First-principles data

## bare Rh(111), surface Rh atom (bonded to H and 9 Rh; level with the adsorbate-free surface's top heavy atom; one of 6 alike) beside reacted SiH4 (split into SiH (on Rh) and 3 × H (on Rh)), coverage 1.01 per nm²
r2SCAN on r2SCAN+rVV10 geometries results
remark: other products may be lower
ground-state partial charge on Rh from Bader analysis: 0.00 e
atoms-in-molecules (AIM) charge on Rh with the core vacancy present and its charge counted: -0.12 e